Simulation summary

Task: estimate the HSE06 ΔSCF on r²SCAN+rVV10 geometries result for a surface Ti atom (bonded to 5 O, and to Cl of the adsorbate; 0.8 Å below the adsorbate-free surface's top heavy atom) beside intact adsorbed Si2Cl6 on pristine (101) facet of anatase TiO2 (at a coverage of 0.86/nm²) (remark: its lab check passed, but had no case like this; at best metastable, as a reacted form is lower; less sure for a transition metal in a compound).
Answer: ΔBE(Ti 2p3/2) vs. the substrate peak -0.18 eV